DFT results

ωB97M-V//ωB97X-D3(BJ) run on dissociative electron ionisation of an isolated Bi(OH)2 molecule into Bi(OH)⁺, neutral OH and 2 outgoing electrons (remark: not checked against measurements) finished: thermodynamic energy threshold E_thr at 0 K = 10.51 eV
transition-state theory on r2SCAN+rVV10 run on Mo (110), bare, reaction benzotriazole → C6H5N3* (with its ring open), 1.12 nm² periodic slab, gas held at 10 Pa (remark: this method missed its lab check on sticking probabilities) finished: base-10 logarithm of the per-site net rate in s⁻¹ at 150 °C, assuming no competing reactions = 4.4, base-10 logarithm of the per-site net rate in s⁻¹ at 250 °C, assuming no competing reactions = 4.3, base-10 logarithm of the per-site net rate in s⁻¹ at 350 °C, assuming no competing reactions = 4.3, base-10 logarithm of the per-site net rate in s⁻¹ at 450 °C, assuming no competing reactions = 4.3
HSE06 hybrid DFT run on monoclinic Ca2 In1 Pt2 (space group C2/c), r²SCAN geometry, b < c < a setting finished: product of bulk resistivity and electron mean free path ρ_0λ (constant λ, conductivity averaged over directions) = 32.8 ×10⁻¹⁶ Ω m²
BEEF-vdW on rev-vdW-DF2 geometries run on H/Ge(100)-(2×1) (1 H on each dimer atom), ordered monolayer of the alkyne C8H6 (Ge-H* + R-C≡CH → Ge-CH=CHR*, R = phenyl), grafting density 3.13 molecules/nm², 2 per simulation cell (remark: this kind of calculation missed its lab check; such changes were mostly too negative) finished: ΔΦ (vacuum level shift, no band bending) = -0.78 eV
r2SCAN ΔSCF run on InGaZnO4 (space group P2/m), W on In's site next to a vacancy of In, Ga and Zn ordered in rows, charge 0, on the In site with 6 O at 2.15 to 2.21 Å and the In site with 6 O at 2.17 to 2.23 Å, atom: W with 6 O at 1.83 to 2.17 Å, part of the defect (remark: such values missed their lab check, which had only other elements; less sure, as charge may have moved towards the hole) finished: W 4f core-level shift with respect to W_Ga in the +3 charge state = -1.15 eV, final-state screening term in ΔE_B(W 4f) relative to W_Ga(q = +3) = -0.06 eV
ωB97M-V/SMD//B3LYP-D4 run on aqueous cleavage of the Si-H bond of SiH(SiH3)2-H (a cluster model of silicon) by acid hydrolysis with H3O⁺, 3 additional explicit water molecules, 1 M etchant, direct pathway without adduct formation (remark: this method missed its lab check; probably too high, as the hydronium must stay beside the bond) finished: G_rel of the reactant complex (RC) at 25 °C, with the infinitely separated reactants set to zero = 33.9 kJ/mol, Gibbs free energy of activation for Si–O bond formation, Si–H bond cleavage and 2 H transfers at 25 °C relative to the separated reactants = 138.9 kJ/mol, relative Gibbs energy of the post-reaction complex (25 °C, separated reactants as zero) = 1.7 kJ/mol
rev-vdW-DF2//r2SCAN+rVV10 run on octafluorocyclobutane adsorbed on amorphous Si3N4 with 4.3 NH2 and 4.3 NH per nm², coverage 0.86 per nm², intact (remark: not checked against measurements; one small patch, and a learned potential made the glass; the surface is metastable, as it has a lower form) finished: adsorption energy (negative if bound) = -0.38 eV
scalar-relativistic ωB97M-V run on an isolated pair of neutral Ag and Re atoms, lowest electronic state found, head-on collision, by centre-of-mass energy (remark: not checked against measurements; lacks spin-orbit coupling, which matters here) finished: distance of closest approach r_0 at E = 1 eV = 2.166 angstrom, distance of closest approach r_0 at E = 3 eV = 2.003 angstrom, distance of closest approach r_0 at E = 10 eV = 1.757 angstrom, distance of closest approach r_0 at E = 30 eV = 1.489 angstrom, distance of closest approach r_0 at E = 100 eV = 1.204 angstrom
optB88-vdW//r2SCAN+rVV10 run on amorphous SiO2 with 4.1 OH/nm², reaction O-H* + Mo(NtBu)2(NMe2)2 → O-Mo(NtBu)2(NMe2)* + HNMe2 (Mo(NtBu)2(NMe2)2 = bis(tert-butylimido)bis(dimethylamido)molybdenum), slab cell with a surface area of 1.45 nm² (remark: not checked against measurements; one patch of a glass that a learned potential made; the slab has a lower form) finished: ΔE_r for forming the adsorbed products from the non-interacting reactants = -2.38 eV, net reaction energy with reactants and products at infinite separation = -1.65 eV, by-product desorption energy = 0.73 eV
r2SCAN meta-GGA run on orthorhombic Si2 Ti1 (space group Fddd), C54-type structure, setting with b < a < c, [100] tensile loading, remaining stresses relaxed to zero finished: true stress at 11.2% tensile strain = 20.8 GPa, true stress at 11.6% tensile strain = 20.7 GPa, true stress at 11.9% tensile strain = 20.5 GPa, true stress at 12.2% tensile strain = 20.2 GPa, true stress at 12.5% tensile strain = 18.2 GPa
DFT-LDA run on HfO2 with the tetragonal P42/nmc structure, 0% biaxial strain relative to the polar phase's (011) plane, lowest-energy orientation for this phase (remark: the same calculation in r2SCAN+rVV10 missed its lab check) finished: film energy relative to the polar orthorhombic phase (Pca2_1) film = 76.4 meV per formula unit
r2SCAN-D4//ωB97X-D3(BJ) run on dissociative electron ionisation of isolated P(CF3) (products: P⁺, CF3, 2 e⁻) (remark: not checked against measurements) finished: thermodynamic energy threshold E_thr at 0 K = 13.17 eV
r2SCAN+rVV10//rev-vdW-DF2 run on CCNH adsorbed on Ni/Si-terminated NiSi(111) (remark: the same calculation in rev-vdW-DF2 missed its lab check) finished: formation energy referenced to gas-phase CH4, NH3 and H2 = 3.06 eV
r2SCAN+rVV10 run on Ca-doped, O-deficient tetragonal HfO2 (P42/nmc) with Ca on 3.12% of cation sites and compensating vacancies on 1.56% of O sites, on a (111) polar-phase template at -1% epitaxial strain, in its own energetically favored orientation, one Hf31CaO63 quasirandom configuration (remark: this method missed its lab check; the tetragonal cell is distorted, and is tetragonal only on average) finished: average clamped static dielectric constant = 31.7, out-of-plane static permittivity at fixed strain, fourfold axis about 55° from the film normal = 37.2, lowest eigenvalue of the clamped static dielectric tensor = 21.5, middle principal static relative permittivity at fixed strain = 31.8, maximum principal static dielectric constant, strain-clamped = 41.7
optB88-vdW//r2SCAN+rVV10 run on bare Ru(0001), reaction HfCp2Cl2 → Hf(C5H5)2Cl* + Cl* (HfCp2Cl2 = dichlorobis(cyclopentadienyl)hafnium), 1.01 nm² cell (remark: r2SCAN+rVV10 missed its lab check on barriers; a higher saddle may lie on the way; other bonds change too) finished: apparent activation energy relative to the separated reactants = -1.53 eV, largest on-path barrier, referenced to a local minimum along the path = 0.04 eV
HSE06 (relaxed in HSE06) run on F on O's site in amorphous Ga2O3, at an O site originally bonded to Ga at 1.90 Å, Ga at 1.90 Å, Ga at 1.98 Å (remark: a learned potential made the glass; not checked against measurements; one site in one model) finished: incorporation energy of ½F2 into the O vacancy (initial charge 0, final charge +1, Fermi energy at the CBM, negative if exothermic) = -3.78 eV, incorporation energy of ½F2 into the O vacancy (initial charge +2, final charge +1, Fermi energy at the CBM, negative if exothermic) = -5.06 eV
scalar-relativistic PBE0 run on isolated neutral Ru–Ba diatomic system, lowest-lying state found, central collision (b = 0), energy in the centre-of-mass frame (remark: not checked against measurements) finished: distance of closest approach r_0 at E = 1000 eV = 0.717 angstrom, distance of closest approach r_0 at E = 3000 eV = 0.519 angstrom
r2SCAN+rVV10 run on unsupported (100) nanosheet of 5 cation layers taken from cubic rock-salt GaN (Fm-3m), clean surface (remark: not checked against measurements; the k-mesh can miss a band edge) finished: χ (bulk CBM, two-surface average) = 3.77 eV
ωB97X-D3(BJ) run on transition state for MoCl5 + Si(NH2)(OSiH3)3 → Mo(NH2)Cl4 + SiCl(OSiH3)3 in the gas phase, doublet path; second reactant: a molecular model of an amino group on oxide; surface modeled: silicon oxynitride finished: incipient Si–Cl bond distance = 2.12 angstrom, Mayer bond order of the forming Si-Cl bond = 0.85
r2SCAN+rVV10//rev-vdW-DF2 run on the reaction Rh(chd)* → Rh* + chd* on Rh(111), chd: 1,3-cyclohexadiene (remark: the same calculation in rev-vdW-DF2 missed its lab check; DFT didn't follow the whole path; the slab's lower magnetic state isn't used) finished: intrinsic activation energy of the surface step, from the adsorbed reactant = 0.73 eV
scalar-relativistic MP2 run on an isolated pair of neutral Kr and Rh atoms, lowest electronic state found, spin-unrestricted (remark: less sure, as one determinant describes the pair poorly; unlike r2SCAN's) finished: number of excess majority-spin electrons at a distance of 2.6 Å = 1
r2SCAN+rVV10//rev-vdW-DF2 run on the reaction SiHI3* → SiHI2* + I* on Si-terminated NiSi2(111) (remark: not checked against measurements) finished: ΔE_rxn (species adsorbed separately) = -1.31 eV
LAK on r2SCAN geometries run on non-crystalline In–Ga–Zn oxide with [In]:[Ga]:[Zn] = 3:1:2, Zn atom (neighbours O at 1.95, 1.96, 1.98 and 2.14 Å; H at 1.73 Å; nearest metal Ga at 2.88 Å; 1.73 Å from the defect) at interstitial H (charge 0; as H on metal; nearest metals Zn at 1.7 Å, In at 2.6 Å, In at 2.7 Å, Zn at 3.0 Å and Ga at 3.0 Å) (remark: a learned potential made the glass; the structure isn't a minimum in HSE06; this form is never the stable one in HSE06) finished: s-like net spin within the atom's PAW radius = -0.010 electrons, p-projected spin density integrated over the atomic PAW sphere = 0.016 electrons, d-projected spin population within the atomic PAW sphere = 0.081 electrons
RPBE//rev-vdW-DF2 run on PF* → F* + P* on Ru/Si-terminated CsCl-type RuSi(110) (remark: not checked against measurements) finished: ΔE_rxn (species adsorbed separately) = -0.50 eV
PBEsol (partly with r2SCAN force constants) + T-matrix and Boltzmann transport run on In1 P1, tungsten substituting for indium, defect conc. 1E20/cm3, q = +1, 2 unpaired e⁻, excl. free-carrier scattering (remark: the same calculation in r2SCAN missed its lab check on dopants that give free carriers; the defect's scattering is probably a little low; leaves out scattering by the defect's spin or reorientation) finished: lattice thermal conductivity (LTC) at T = 200 K = 37.8 W m⁻¹ K⁻¹, lattice thermal conductivity (LTC) at T = 400 K = 20.4 W m⁻¹ K⁻¹, lattice thermal conductivity (LTC) at T = 600 K = 13.4 W m⁻¹ K⁻¹
LAK on r2SCAN geometries run on non-crystalline In–Ga–Zn oxide with [In]:[Ga]:[Zn] = 1:4:1, hydroxyl's O at interstitial H (charge -1; with two electrons trapped on metals) (remark: such values missed their lab check; a learned potential made the glass; some sites may ionize in a larger cell; some sites include a lasting rearrangement of the glass; most sites are probably less stable than at charge +1) finished: average magnitude of C_Q = e²qQ/h for ¹⁷O across 8 sites = 6.01 MHz, minimum absolute nuclear quadrupole coupling constant C_Q of oxygen-17 among 8 sites = 4.74 MHz, upper end of the range of ¹⁷O C_Q magnitudes across 8 sites = 7.50 MHz, 1σ scatter of absolute ¹⁷O C_Q values over 8 sites = 1.03 MHz
r2SCAN with spin–orbit coupling + Boltzmann transport with a constant mean free path run on tetragonal Co1 Ga8 Y2 (space group P4/mmm), r2SCAN-relaxed structure (remark: the same calculation in r2SCAN missed its lab check; so anisotropic that a polycrystal's value can lie far from the mean) finished: apparent charge-carrier density from the modulus of the mean Hall constant at 295 K = 2.10 ×10²² cm⁻³, Hall mobility per nm of mean free path at 295 K = 2.04 cm² V⁻¹ s⁻¹
RPBE//rev-vdW-DF2 run on C2H4 + O → CH2CH + OH reaction with all species adsorbed on Cu(111) (remark: not checked against measurements) finished: ΔE_rxn (species adsorbed separately) = 0.24 eV
PBEsol ΔSCF on r2SCAN+rVV10 geometries run on bare Co(0001), Cl atom (in ClSi; bonded to Si) of reacted Si2Cl6 (split into Cl3Si2 (on Co) and 3 × Cl (on Co)), coverage 1.19 per nm² (remark: not checked against measurements; other products may be lower) finished: Cl 2p3/2 core-electron binding energy shift (ΔCEBE) relative to Cl bound to Si in an isolated Si2Cl6 molecule once the adsorbate-free substrate's work function is added = -2.15 eV
PBEsol on rescaled r2SCAN geometries run on cubic Al3 Sc1 (space group Pm-3m), substrate-free layer, 1.02 nm thick, parallel to the (100) plane, conduction along [010] at 300 K, ordered array of 6 chlorine adatoms per nm² on the upper face of 5 atomic layers ending in aluminum on both sides (remark: not checked against measurements) finished: G_ball/W (ΔE_F = -0.2 eV) = 6.11 G₀/nm, G_ball/W (ΔE_F = -0.1 eV) = 5.48 G₀/nm, G_ball/W (ΔE_F = +0.1 eV) = 6.40 G₀/nm, G_ball/W (ΔE_F = +0.2 eV) = 7.03 G₀/nm
r2SCAN ΔSCF on r2SCAN+rVV10 geometries run on bare RuAl(110), surface Ru atom (bonded to 6 Al and 4 Ru, and to F of the adsorbate; level with the adsorbate-free surface's top heavy atom; one of 4 alike) beside reacted NF3 (split into N (on Al and Ru) and 3 × F (on Al and Ru)), coverage 1.00 per nm² (remark: its lab check passed, but had no case like this; its calibration, in a metal, may not carry over; other products may be lower) finished: ruthenium 3d5/2 electron binding energy below the Fermi level after calibration against a single experimental peak = 278.48 eV
TASK run on stack of SiO2 on the polar faces of 4H-SiC (model 3), interface 1, the Si face, (0001), of 4H-SiC against SiO2 (remark: one small model of the interface; the same calculation in HSE06 missed its lab check) finished: valence band offset (VBM of 4H-SiC less that of amorphous SiO2) = 2.32 eV, conduction band offset (CBM of amorphous SiO2 less that of 4H-SiC) = 3.22 eV